1. Al2Y (space group Fd-3m), antisite disorder, long-range order parameter 0.01, where 1 is ordered and 0 random: DFT (PBEsol) (remark: the lattice partly rebuilt itself on relaxing; a cell changed shape, which a film might not allow) typical distance from Y to the nearest Y 3.39 Å, typical distance from Y to the nearest Al 2.96 Å, typical distance from Al to the nearest Al 2.65 Å